Within r2SCAN, GaNb6Ca (Cmcm) is found to have a density of 6.95 g/cm³, an energy above competing phases of 42 meV/atom, a cohesive energy of 5.55 eV/atom and a states at Fermi level of 1.13 per eV per atom.
Fe3TeI4 (Pc) was studied in r2SCAN+U+rVV10, where its density equals 5.24 g/cm³, its energy above competing phases equals 99 meV/atom and its states at Fermi level equals 0.14 per eV per atom.
Within r2SCAN+rVV10, NiAg4Te4 (P21/c) is found to have a density of 8.06 g/cm³, an energy above competing phases of 57 meV/atom, a cohesive energy of 3.15 eV/atom and a states at Fermi level of 0.22 per eV per atom.
CoFe3B2 (Cmmm) was studied in revTPSS, where its density equals 7.94 g/cm³ and its states at Fermi level equals 0.62 per eV per atom.
GeRuO4 (I41md) was studied in r2SCAN, where its density equals 6.60 g/cm³, its energy above competing phases equals 5 meV/atom and its cohesive energy equals 5.09 eV/atom.
Al24MnTi7 (Pm-3m) was studied in r2SCAN, where its density equals 3.49 g/cm³, its energy above competing phases equals 39 meV/atom, its cohesive energy equals 4.20 eV/atom and its states at Fermi level equals 0.45 per eV per atom.
Within r2SCAN+U, ZnCrF4 (P-1) is found to have a density of 3.80 g/cm³ and an energy above competing phases of 72 meV/atom.
Ni3AuH (Pm-3m) was studied in r2SCAN, where its density equals 12.22 g/cm³, its energy above competing phases equals 74 meV/atom, its cohesive energy equals 3.88 eV/atom and its states at Fermi level equals 0.86 per eV per atom.